Compound  Space group  Case  Functional  Remark  Electron affinity [eV]  observed
ScIrO4(001) surface  P21/c  slab thickness = 10.6 Å  HSE06 hybrid DFT  doubtful  5.94  -
Sn2Zr3Se8(110) surface  C2/m  slab thickness = 20.0 Å  HSE06 hybrid DFT  -  4.30  -
Ba4SbTe2Cl(100) surface  I4/mmm  slab thickness = 10.3 Å  N12  -  2.10  -
In3PAs2(100) surface  Imm2  slab thickness = 6.4 Å  DFT (PBEsol)  -  4.60  -
MgZnS2  Pnma  (100) surface, 9.4 Å film  r2SCAN meta-GGA  -  3.10  -
GeRhTe3  R-3  sheet, 2 layers  rMS-RPBEl  -  4.21  -
Pb3S2Se(100) surface  Immm  slab thickness = 8.4 Å  LAK  -  3.09  -
Sb6S4Te5  -  neutral Te(S) defect (site 1 of 4) in a sheet, 30-site supercell  HSE06 hybrid DFT  doubtful  4.02  -
K2MgGeSe4  -  (100) film, about 12 Å thick (on the ordered crystal's own axes)  HSEsol  -  3.43  -
Te2As2S  -  two-dimensional crystal  DFT (PBEsol)  -  5.09  -
CrAsTe(100) surface  Pca21  slab thickness = 12.6 Å  DFT (PBEsol)  -  4.62  -
NaMoF6(001) surface  Fm-3m  slab thickness = 4.2 Å  SCAN+rVV10  -  5.33  -
CsBr  -  film, in (10-10) orientation,, thickness: approx. 13 Å  HSE06 hybrid DFT  -  0.70  -
In3Ga2P4Sb(11-20) surface  R3m  slab thickness = 6.2 Å  PBEsol+D3  -  4.62  -
KAg2PSe4  I-42m  (100) surface, 6.8 Å film  r2SCAN meta-GGA  -  3.32  -
Ba4SbBr5(110) surface  C2/m  slab thickness = 19.0 Å  SCAN+rVV10  -  2.27  -
BaNb2O6(100) surface  Pbam  slab thickness = 12.1 Å  HSEsol  -  3.17  -
Rb2TeSe2(110) surface  Cmc21  slab thickness = 12.7 Å  N12-SX  -  2.28  -
Cd4HgS3Se2(010) surface  R3m  slab thickness = 6.3 Å  HSE06 hybrid DFT  -  3.94  -
BaZrN2(100) surface  P4/nmm  slab thickness = 6.2 Å  DFT-LDA  -  1.91  -
TiTaO4  P21/c  (001) surface, 10.1 Å film  HSE06 hybrid DFT  -  3.46  -
AgAuCl4  -  neutral V(Cl) defect (1-fold site) in a sheet, 36-site supercell  r2SCAN meta-GGA  -  6.18  -
LiPF6(110) surface  Fm-3m  slab thickness = 12.9 Å  r2SCAN meta-GGA  -  1.51  -
Ge4S2SeTe(010) surface  P21/m  slab thickness = 5.9 Å  WC  -  4.17  -
Hf3S4Se2  P31m  two-dimensional crystal, 1L  HSE06+D3  -  4.82  -
MgSnSi2O6  R3  two-dimensional crystal, 3-layer  r2SCAN+rVV10  doubtful  0.75  -
Pb2SeTe(100) surface  P4/nmm  slab thickness = 8.9 Å  r2SCAN meta-GGA  -  3.64  -
La5As4Bi(11-20) surface  R-3m  slab thickness = 8.7 Å  DFT (PBEsol)  -  3.14  -
Cu2O  Cmcm  (100) surface, 3.7 Å film  HSE06 hybrid DFT  -  3.54  Cu2O (cuprite, Pn-3m): electron affinity = 3.1 eV (300 K, approximate)
In6PSb5  C2  (100) surface, 6.8 Å film  r2SCAN meta-GGA  -  4.40  -
Cu2SiS3  -  film, in (010) orientation,, ca. 11 Å thick, in the ordered crystal's own setting  DFT (PBEsol)  -  4.37  -
AlNbC2  R-3m  (11-20) surface, 6.2 Å film  r2SCAN meta-GGA  -  4.23  -